Calculated properties

When TaHfSe4 [P-3m1] (in the TaPtSe4 lattice) is calculated with rev-vdW-DF2, the density of states within about 0.2 eV of the Fermi level is 0.431 states/eV per atom.
We ran r2SCAN on Ni4Zr3 [I4/mmm] and found that its density of states within about 0.2 eV of the Fermi level is 0.841 states/eV per atom.